Calculated properties

ZrSSe in P3m1, sheet, 4 layers by PBE+D3(BJ) => cleavage energy 0.4 J/m2
InGaSe2 in P63mc, sheet, 1 layer by PBE+D3(BJ) => cleavage energy 0.3 J/m2